Simulation summary

compound; system; theory; remark; clean-wall barrier for an equal wall area [eV]
C in place of N at the 180° domain wall on (21-30) in wurtzite AlN; an IDB* with a kink every 2½ cells, whose step moves those kinks, at -2% biaxial strain across the polar axis, charge -1, one defect per 81 Å² of wall; r2SCAN+rVV10; not checked against measurements; 1.251
proton bound to O at the 180° domain wall on (100) in tetragonal PbTiO3; coherently strained on SrTiO3, defect in the +1 charge state at (0.5, 0, 0.5) of the non-polar reference cell, areal defect density on the wall 1/65 Å⁻², flat-wall migration; r2SCAN+rVV10; not checked against measurements; 0.317
Al substituting for Hf paired with an O vacancy at the 180° domain wall on (100) in polar orthorhombic (Pca2₁) Hf0.5Zr0.5O2; polar layers in register with no change of tetragonal pattern, alternating cation planes normal to c, complex with q = +1 at (0, 0, 0) and (0.25, -0.25, 0.25) referred to the non-polar parent cell, O site in 3-fold coordination, domain boundary area of 51 Å² per complex, boundary moving while oxygen ions remain in their cation tetrahedra; r2SCAN on r2SCAN+rVV10 geometries; "not checked against measurements; depends on the cell's width"; 0.292
bismuth substituted on the hafnium site at the 180° domain wall on (010) in ferroelectric Pca2_1 Hf0.5Zr0.5O2; opposite sign of tetragonal distortion in the two domains, no polar-layer offset, local Pbca structure, cations layered along [001], defect of charge -1 at fractional coordinates (0, 0, 0) of the paraelectric parent, wall area 53 Å² per defect, oxygen crosses the cation plane as the wall moves; HSE06 on r2SCAN+rVV10 geometries; not checked against measurements; 0.849
titanium substituted on the hafnium site at the 180° domain wall on (100) in ferroelectric Pca2_1 HfO2; tetragonal mode preserved across the wall, polar layers in registry, charge state 0, defect at (0, 0, 0) in the nonpolar parent cell, one defect per 51 Å² of wall, wall motion with O remaining inside its cation tetrahedron; HSE06 on r2SCAN+rVV10 geometries; "not checked against measurements; depends on the cell's width"; 0.337
interstitial proton attached to O at the 180° domain wall lying in the (010) plane of the polar o-phase (Pca2₁) of HfO2; defect of charge +1 at the 4-coordinated O site (0.25, 0.25, 0.25) in paraelectric parent coordinates, one per 53 Å² of Pbca-like wall, tetragonal pattern inverted, polar layers unshifted, oxygen traversing the cation plane as the wall advances; HSE06 on r2SCAN+rVV10 geometries; not checked against measurements; 0.930
Mg in place of Ga at the 180° domain wall on (10-10) in wurtzite GaN; the zigzag inversion boundary IDB*, charge -1, one defect per 99 Å² of wall, wall moving held flat; r2SCAN on r2SCAN+rVV10 geometries; not checked against measurements; 3.418
proton bound to O at the 180° domain wall on (100) in tetragonal BaTiO3; coherently strained on SrTiO3, defect in the +1 charge state at (0.5, 0.5, 0) of the non-polar reference cell, areal defect density on the wall 1/65 Å⁻², flat-wall migration; LDA on r2SCAN+rVV10 geometries; "not checked against measurements; may not be converged with the cell's length"; 0.350
N in place of O at the 180° domain wall on (11-20) in R3c LiNbO3; the Y wall, charge -1, defect at (0.25, 0.625, 0.875) of the non-polar parent's rhombohedral cell, one defect per 82 Å² of wall; LDA on r2SCAN+rVV10 geometries; not checked against measurements; 0.141
zinc substituting for aluminum at the 180-degree domain wall on (11-20) in wurtzite AlN; a-plane (armchair) inversion domain boundary, q = -1, one defect in every 107 Å² of boundary, no bowing during motion; PBEsol on r2SCAN+rVV10 geometries; not checked against measurements; 1.873
interstitial proton bonded to oxygen at a (11-20)-oriented 180° domain wall of wurtzite ZnO; a-plane (armchair) inversion domain boundary, q = +1, one defect in every 116 Å² of boundary, no bowing during motion; r2SCAN+rVV10; not checked against measurements; 0.975
(Mg_Ti–V_O) defect associate at the 180° domain wall lying in the (100) plane of tetragonal PbTiO3; coherently strained to SrTiO3 in the ab plane, complex in the 0 charge state occupying (0.5, 0.5, 0.5) and (0.5, 0.5, 0) of the nonpolar parent structure, one every 65 Å² of wall, wall moves with no bowing or kinks allowed; HSE06 on r2SCAN+rVV10 geometries; "not checked against measurements; may not be converged with the cell's length"; 0.402
a proton bound to O at the 180° domain wall on (010) in polar orthorhombic (Pca21) Hf0.5Zr0.5O2; with the tetragonal pattern reversed and the polar layers in register, which is locally Pbca, cations ordered in planes that alternate along c, charge +1, defect at (0.25, 0.75, 0.25) of the non-polar parent's cell, 3-fold O site, one defect per 53 Å² of wall, wall moving with oxygen crossing the cation plane; r2SCAN+rVV10; not checked against measurements; 0.743
Y substituting for Al paired with O substituting for N at the 180° domain wall on (11-20) in wurtzite AlN; IDB in the armchair configuration, complex in the +1 charge state occupying (0.333, 0.667, 0) and (-0.333, 0.333, 0) of the nonpolar parent structure, one every 107 Å² of wall, wall moves with no bowing or kinks allowed; r2SCAN on r2SCAN+rVV10 geometries; not checked against measurements; 2.048
(Fe_Ti–V_O) defect associate at the 180° domain wall lying in the (100) plane of tetragonal BaTiO3; coherently strained to SrTiO3 in the ab plane, complex in the +1 charge state occupying (0.5, 0.5, 0.5) and (0.5, 0.5, 0) of the nonpolar parent structure, one every 65 Å² of wall, wall moves with no bowing or kinks allowed; r2SCAN on r2SCAN+rVV10 geometries; not checked against measurements; 0.312
V_O at the 180° (100) domain wall in orthorhombic Pca2_1 HfO2; tetragonal order retained and polar layers in registry across the DW, defect charge +2, site (0.25, 0.25, 0.25) of the nonpolar reference cell, O site coordination 4, 1 defect/51 Å² of DW, DW propagation by intra-tetrahedral O displacement; r2SCAN+rVV10; "not checked against measurements; depends on the cell's width"; 0.308
a vacancy of N at the 180° domain wall on (10-10) in wurtzite AlN; the zigzag inversion boundary IDB*, charge +1, one defect per 93 Å² of wall, wall moving held flat; HSE06 on r2SCAN+rVV10 geometries; not checked against measurements; 3.071
Y substituting for Hf paired with an O vacancy at the 180° domain wall on (100) in polar orthorhombic (Pca2₁) HfO2; tetragonal order retained and polar layers in registry across the DW, defect charge +1, sites (0.5, 0, 0.5) and (0.25, -0.25, 0.25) of the nonpolar reference cell, O site coordination 3, 1 pair/51 Å² of DW, DW propagation by intra-tetrahedral O displacement; r2SCAN on r2SCAN+rVV10 geometries; "not checked against measurements; depends on the cell's width"; 0.321
Nb substituting for Ti at the head-to-tail 90° (101) domain wall in tetragonal PbTiO3; defect charge +1, position (0.5, 0.5, 0.5) in the cell of the nonpolar reference structure, wall area per defect 89 Å²; r2SCAN on r2SCAN+rVV10 geometries; "not checked against measurements; a lower bound"; 0.047
Y in place of Hf at the 180° domain wall on (110) in polar orthorhombic (Pca21) Hf0.5Zr0.5O2; with the tetragonal pattern reversed and the polar layers in register, cations ordered in planes that alternate along c, charge -1, defect at (0.5, 0.5, 0) of the non-polar parent's cell, one defect per 74 Å² of wall, wall moving with oxygen crossing the cation plane; LDA on r2SCAN+rVV10 geometries; "not checked against measurements; depends on the cell's width"; 0.257
Al in place of Zr at the 180° domain wall on (010) in polar orthorhombic (Pca21) ZrO2; with the tetragonal pattern kept and the polar layers in register, charge -1, defect at (0, 0, 0) of the non-polar parent's cell, one defect per 54 Å² of wall, wall moving with oxygen staying in its cation tetrahedron; PBEsol on r2SCAN+rVV10 geometries; not checked against measurements; 0.098
F on the O site at the 180° ferroelectric domain wall on the (100) plane in tetragonal PbTiO3; coherently strained on SrTiO3, defect in the +1 charge state at (0, 0.5, 0.5) of the non-polar reference cell, areal defect density on the wall 1/65 Å⁻², flat-wall migration; HSE06 on r2SCAN+rVV10 geometries; "not checked against measurements; may not be converged with the cell's length"; 0.402
fluorine substituted on the oxygen site at the 180° domain wall on (100) in ferroelectric Pca2_1 HfO2; with the tetragonal pattern reversed and the polar layers in register, charge +1, defect at (0.25, 0.75, 0.25) of the non-polar parent's cell, 3-fold O site, one defect per 51 Å² of wall, wall moving with oxygen crossing the cation plane; LDA on r2SCAN+rVV10 geometries; not checked against measurements; 0.124
hafnium substituting for gallium at the 180-degree domain wall on (10-10) in wurtzite GaN; IDB* zigzag wall, q = +1, 99 Å² of wall per defect, wall kept planar as it moves; HSE06 on r2SCAN+rVV10 geometries; not checked against measurements; 3.425
La substituting for Zr paired with an O vacancy at the 180° domain wall on (100) in polar orthorhombic (Pca2₁) ZrO2; tetragonal order retained and polar layers in registry across the DW, defect charge +1, sites (0, 0, 0) and (0.25, -0.25, 0.25) of the nonpolar reference cell, O site coordination 3, 1 pair/51 Å² of DW, DW propagation by intra-tetrahedral O displacement; HSE06 on r2SCAN+rVV10 geometries; "not checked against measurements; depends on the cell's width"; 0.210
silicon substituted on the hafnium site at the 180° domain wall on (010) in ferroelectric Pca2_1 Hf0.5Zr0.5O2; with the tetragonal pattern kept and the polar layers in register, cations ordered in planes that alternate along c, at +1% biaxial strain across the polar axis, charge 0, defect at (0, 0, 0) of the non-polar parent's cell, one defect per 53 Å² of wall, wall moving with oxygen staying in its cation tetrahedron; r2SCAN on r2SCAN+rVV10 geometries; not checked against measurements; 0.203
nitrogen substituted on the oxygen site at the 180° domain wall on (010) in ferroelectric Pca2_1 HfO2; with the tetragonal pattern reversed and the polar layers in register, which is locally Pbca, charge -1, defect at (0.25, 0.75, 0.25) of the non-polar parent's cell, 3-fold O site, one defect per 53 Å² of wall, wall moving with oxygen staying in its cation tetrahedron; PBEsol on r2SCAN+rVV10 geometries; not checked against measurements; 1.937
Sr substituting for Hf paired with an O vacancy at the 180° domain wall on (010) in polar orthorhombic (Pca2₁) HfO2; sign change of the tetragonal order parameter at a locally Pbca wall, polar sheets in register, charge 0 defect at (x, y, z) = (0, 0, 0) and (0.25, -0.25, -0.25) of the nonpolar parent cell, 3-fold O site, one such defect every 53 Å² of wall, O crosses the metal plane during wall migration; LDA on r2SCAN+rVV10 geometries; not checked against measurements; 0.840
oxygen substituting for nitrogen at the 180-degree domain wall on (11-20) in wurtzite AlN; a-plane (armchair) inversion domain boundary, q = +1, one defect in every 107 Å² of boundary, no bowing during motion; HSE06 on r2SCAN+rVV10 geometries; not checked against measurements; 2.017
Ge in place of Ga at the 180° domain wall on (10-10) in wurtzite GaN; the zigzag inversion boundary IDB*, charge +1, one defect per 99 Å² of wall, wall moving held flat; r2SCAN+rVV10; not checked against measurements; 3.439
substitutional Ce atom occupying the Hf site at the (011) wall between head-to-tail 90° domains in polar orthorhombic HfO2 (Pca21); twin law (a,c,b) exchanging the b and c axes, defect in the 0 charge state at (0, 0, 0) of the nonpolar parent structure, one every 74 Å² of wall, wall migration path keeping each O in its own cation tetrahedron; r2SCAN+rVV10; not checked against measurements; 0.069
Sc in place of Al paired with a vacancy of N at the 180° domain wall on (21-30) in wurtzite AlN; an IDB* with a kink every 2½ cells, whose step moves those kinks, charge +1, defect at (0.333, 0.667, 0) and (-0.333, 0.333, 0) of the non-polar parent's cell, one defect per 82 Å² of wall; LDA on r2SCAN+rVV10 geometries; not checked against measurements; 0.976